compound  symmetry  theory  formation energy per atom [eV atom⁻¹]
CaNb₂O₄  Pbcm  GGA-PBEsol  -2.78